RuCl2(CO)3 + HI → RuClI(CO)3 + HCl (gas-phase protonolysis); ωB97X-D3(BJ); distance between the newly bonded Ru and I atoms in the first product: 2.60 Å; BO_Mayer(Ru–I) of the new bond in product 1: 1.02; Hirshfeld partial charge on the Ru atom of the first product: 0.34 e; r_H–Cl (new bond in product 2): 1.28 Å; second-product Mayer bond order for the newly created H–Cl bond: 0.99